| Formula | System | Method | v_median of heat carriers along the axis of smallest κ [km s⁻¹] | Median lifetime of phonons carrying heat along the worst-conducting direction [ps] |
|---|---|---|---|---|
| Hg-1223 (Ba2Ca2Cu3HgO8) | evaluated at temperature T = 600 K | DFT-r2SCAN | 1.4 | 15 |